First-principles data

Calculations on Pb4SSeTe2 (C2/m) (under uniaxial strain of +0.75% in the [100] direction) with rev-vdW-DF2 yield an energy relative to the unstrained cell of 0.243 meV/atom and a uniaxial stress, positive in tension of 0.324 GPa.
Calculations on beta-silicon nitride (+1.6% [0001] uniaxial strain, lateral dimensions fixed) with SevenNet-l3i5 (machine-learned potential) yield an energy relative to the unstrained cell of 4.094 meV/atom and a uniaxial stress, positive in tension of 7.596 GPa.
Calculations on ScPb2SbO6 (Fm-3m) (-1.5% biaxial strain parallel to (111)) with SevenNet-l3i5 (machine-learned potential) (remark: doubtful: the cells may differ in a second way, such as a distortion that only some of them made, so their differences needn't come from the stated change) yield an energy relative to the unstrained cell of 4.556 meV/atom and a mean in-plane stress, positive in tension of -4.041 GPa.
Calculations on cristobalite-type boron arsenate (-3% biaxial strain parallel to (001)) with PET-OMat-S (machine-learned potential) yield an energy relative to the unstrained cell of 5.048 meV/atom and a mean in-plane stress, positive in tension of -2.423 GPa.
With GFN1-xTB (tight binding), we obtain for Ti3V2CN4 (R-3m) (+2.4% [11-20] uniaxial strain, lateral dimensions fixed) an energy relative to the unstrained cell of 6.619 meV/atom and a uniaxial stress, positive in tension of 8.878 GPa.
Calculations on RhCo4Ag (P-6) (under biaxial strain of +4.5% in the (10-10) plane, other dimensions fixed) with MACE-MPA-0 (machine-learned potential) yield an energy relative to the unstrained cell of 49.83 meV/atom and a mean in-plane stress, positive in tension of 12.31 GPa.
Calculations on MoSSe (P3m1) (+0.5% biaxial strain in the (0001) plane) with GFN1-xTB (tight binding) (remark: doubtful: it relaxed to a cell whose proportions differ from the given one's by over 8%) yield an energy relative to the unstrained cell of 0.514 meV/atom and a mean in-plane stress, positive in tension of 0.834 GPa.
With r2SCAN meta-GGA, we obtain for Ge5Si (P-3m1) (-2% biaxial strain parallel to (0001)) an energy relative to the unstrained cell of 12.34 meV/atom and a mean in-plane stress, positive in tension of -4.304 GPa.
With MACE-MPA-0 (machine-learned potential), we obtain for InGaPSb (R3m) (+1.5% biaxial strain parallel to (0001)) an energy relative to the unstrained cell of 4.449 meV/atom and a mean in-plane stress, positive in tension of 1.660 GPa.
Calculations on InGaPAs (Cm) (+1.5% uniaxial strain along [010]) with PET-OMAD-S (machine-learned potential) yield an energy relative to the unstrained cell of 1.393 meV/atom and a uniaxial stress, positive in tension of 1.240 GPa.
With CHGNet 0.3.0 (machine-learned potential), we obtain for CoNiO3 (R-3) (-4.5% biaxial strain parallel to (0001)) an energy relative to the unstrained cell of 19.48 meV/atom and a mean in-plane stress, positive in tension of -8.055 GPa.
With AM05, we obtain for Mg3ZnO4 (Cmmm) (+1.2% biaxial strain in the (001) plane) an energy relative to the unstrained cell of 2.824 meV/atom and a mean in-plane stress, positive in tension of 3.966 GPa.
Calculations on Rb2PdCl4 (rubidium tetrachloropalladate) (P4/mmm) (+1.6% biaxial strain parallel to (001)) with PET-MAD-S 1.6 (machine-learned potential) yield an energy relative to the unstrained cell of 1.324 meV/atom and a mean in-plane stress, positive in tension of 0.383 GPa.
With PBEsol+D3(BJ), we obtain for ordered ZnS0.5Se0.5 (P3m1) (+4.5% [11-20] uniaxial strain, lateral dimensions fixed) an energy relative to the unstrained cell of 14.00 meV/atom and a uniaxial stress, positive in tension of 4.765 GPa.
Calculations on α-calcium pentafluoroaluminate ([001]–[010] shear strain: +4.5%) with PBE+D3(BJ) yield an energy relative to the unstrained cell of 4.706 meV/atom and a shear stress of 2.449 GPa.
Calculations on wurtzite GaN (P63mc) (+2.4% uniaxial strain along [1-100], other dimensions held) with DFT (PBEsol) yield an energy relative to the unstrained cell of 6.564 meV/atom and a uniaxial stress, positive in tension of 7.889 GPa.
Calculations on 8H-silicon carbide (under uniaxial strain of -0.75% in the [11-20] direction) with MACE-MPA-0+D3(BJ) (machine-learned potential) yield an energy relative to the unstrained cell of 0.746 meV/atom and a uniaxial stress, positive in tension of -3.094 GPa.
Calculations on ordered Hf0.25Zr0.75O2 (Amm2) (-1% biaxial strain parallel to (010)) with DFT (PBEsol) yield an energy relative to the unstrained cell of 2.427 meV/atom and a mean in-plane stress, positive in tension of -3.214 GPa.
With DFT (PBE), we obtain for Y2Sc2Al3N7 (R-3m) ([1-100]–[0001] shear strain: +3.6%) an energy relative to the unstrained cell of 5.440 meV/atom and a shear stress of 4.344 GPa.
Calculations on ordered Sn1.5Ge1.5N4 (Pm) (-2.25% biaxial strain parallel to (001)) with PET-OMat-S (machine-learned potential) yield an energy relative to the unstrained cell of 7.800 meV/atom and a mean in-plane stress, positive in tension of -3.969 GPa.
Calculations on Hf2Ta3C5 (R-3m) (-2% biaxial strain parallel to (0001)) with SevenNet-l3i5 (machine-learned potential) yield an energy relative to the unstrained cell of 15.08 meV/atom and a mean in-plane stress, positive in tension of -10.51 GPa.
With PET-MAD-S 1.6 (machine-learned potential), we obtain for hexagonal gallium phosphide ([11-20]–[0001] shear strain: +2.4%) an energy relative to the unstrained cell of 1.558 meV/atom and a shear stress of 1.021 GPa.
With PET-MAD-S 1.6 (machine-learned potential), we obtain for Ca4PBiO (I4mm) (+1% biaxial strain in the (100) plane, other dimensions held) an energy relative to the unstrained cell of 1.773 meV/atom and a mean in-plane stress, positive in tension of 1.136 GPa.
Calculations on TaNbO5 (Pmm2) (-1% biaxial strain parallel to (100)) with SevenNet-0 (machine-learned potential) yield an energy relative to the unstrained cell of 2.547 meV/atom and a mean in-plane stress, positive in tension of -2.907 GPa.